DFT results

Compound & System & Method & Remark & Frozen-atom removal energy (to take neutral F far away with every atom frozen) [eV] \\
\hline
clean Si(100)-p(2×2) buckled-dimer surface after addition of 13.5 F atoms per nm² & recoil ejection of F from the surface, kick along the outward normal to the F atom, which has 1 F-Si bond to the surface and is outermost, 1.18 nm² cell at 0 K & r2SCAN+rVV10 on r2SCAN geometries & the same calculation in r2SCAN missed its lab check on differences between elements' cohesive energies & 5.81 \\